Computed values

At the RPBE//rev-vdW-DF2 level, the reaction CO2* → CO* + O* on Mo(321) precovered with 9.0 CO per nm² (1.11 nm² cell) (remark: the layer has a lower arrangement that the search missed; the barrier may be far too high, as the path may not begin at the reactant's lowest pose; the layer rearranges into a higher form than its reference, and a lower one may exist; the search may have missed a lower arrangement of the layer; any barrier to entering the layer is left out) shows a transition-state level on the energy profile, with the gas-phase reactant as zero of 0.43 eV.
At the RPBE//rev-vdW-DF2 level, the reaction Si3H8* → SiH3SiH2* + SiH3* on Si-terminated MnP-type RhSi(011) (axes b < a < c) precovered with 4.4 PF3 per nm² (lateral cell area: 1.58 nm²) (remark: only an estimate, as no saddle converged) shows a transition-state level on the energy profile, with the gas-phase reactant as zero of 1.63 eV.
At the optB88-vdW//rev-vdW-DF2 level, the reaction Ru(EtCp)(dmpd)* → Ru(EtCp)* + dmpd* on Ru(0001) precovered with 7.5 CO per nm² (1.59 nm² cell, dmpd: 2,4-dimethylpentadienyl) (remark: the same calculation in rev-vdW-DF2 missed its lab check on clean surfaces' barriers; the barrier may be too high, as the path starts above the reactants' lowest state; any barrier to entering the layer is left out; DFT didn't follow the whole path) shows a transition-state level on the energy profile, with the gas-phase reactant as zero of 0.12 eV.
According to optB88-vdW//rev-vdW-DF2, the dissociation of adsorbed CH₃OH into CH₃O* and H* on Rh(111) bearing 1.3 hexafluoroacetylacetonate per nm² (1.57 nm² cell, hfac: hexafluoroacetylacetonate) (remark: the same calculation in rev-vdW-DF2 missed its lab check on clean surfaces' barriers; the barrier may be too high, as the path starts above the reactants' lowest state; any barrier to entering the layer is left out) has a transition-state level on the energy profile, with the gas-phase reactant as zero of 0.10 eV.
According to optB88-vdW//rev-vdW-DF2, CH₃OH* → CH₃O* + H* on Cp-precovered Ir(111) (1.9 Cp/nm²) (lateral cell area: 1.61 nm²) (remark: the same calculation in rev-vdW-DF2 missed its lab check on clean surfaces' barriers; the layer has a lower arrangement that the search missed; any barrier to entering the layer is left out) has a transition-state level on the energy profile, with the gas-phase reactant as zero of 0.05 eV.
According to rev-vdW-DF2, TaCl₅* → TaCl₄* + Cl* on H-precovered, Al-terminated Al₃Ta(110) (17.2 H/nm²) (lateral cell area: 1.4 nm²) (remark: this method missed its lab check on clean surfaces' barriers; the surface itself rearranges; the search may have missed a lower arrangement of the layer; may include a further rebuilding of the surface; any barrier to entering the layer is left out) has a transition-state level on the energy profile, with the gas-phase reactant as zero of -1.49 eV.
At the RPBE//rev-vdW-DF2 level, the reaction SiHCl3* → SiCl3* + H* on Si-terminated tetragonal MoSi2(112) precovered with 4.0 N(CH3)2 per nm² (1.24 nm² cell) (remark: the barrier may be too low, as DFT didn't follow the whole path) shows a transition-state level on the energy profile, with the gas-phase reactant as zero of 1.65 eV.
At the rev-vdW-DF2 level, the reaction SiH3CH3* → SiH2CH3* + H* on Si-terminated tetragonal WSi2(112) precovered with 8.0 Cl per nm² (1.24 nm² cell) (remark: this method missed its lab check on clean surfaces' barriers; the layer has a lower arrangement that the search missed; the surface itself rearranges; counts from the reactant's rearranged layer; the top may be too high, as its layer is in a higher form than the reactant's; may include a further rebuilding of the surface) shows a transition-state level on the energy profile, with the gas-phase reactant as zero of 1.55 eV.